DFT results

cubic yttrium(III) oxide, Va$_\text{Y}$–Zn$_\text{Y}$ center, in the lowest-lying minimum on its diffusion path / PBEsol (remark: the pair may not be bound; a rival form or path lies close; not checked against measurements) / lowest principal value of the elastic dipole tensor for q = -4, E$_{F}$ = E$_{VBM}$ (positive = expansive) 6.8 eV / P$_{2}$ (principal elastic dipole components ordered P$_{1}$ ≤ P$_{2}$ ≤ P$_{3}$, positive = expansive), q = -4, E$_{F}$ = E$_{VBM}$ 10.2 eV / largest eigenvalue of the defect force-dipole tensor at charge -4, with the Fermi level at the valence band edge (positive when the defect expands the lattice) 17.6 eV
corundum (aluminium oxide), Si$_\text{Al}$–C$_\text{Al}$ center, charge-state-specific ground-state geometry / HSE06 (remark: not checked against measurements) / lowest principal elastic dipole moment at charge 0 (positive sign: defect expands the lattice) -8.3 eV / median of the three elastic dipole tensor eigenvalues for the defect with charge 0 (positive when the crystal tends to expand) -8.3 eV / elastic dipole tensor, max. principal value (q = 0, > 0 for expansion) 0.8 eV